orthorhombic Bi₃GaS₆ (Cmc2₁, #36), Sn_Bi, Wyckoff site 8b, x = 0.19, y = 0.4, z = 0.07 by r²SCAN+rVV10 with HSE06 band edges -> emission width at 300 K (electron capture at charge 0) 0.34 eV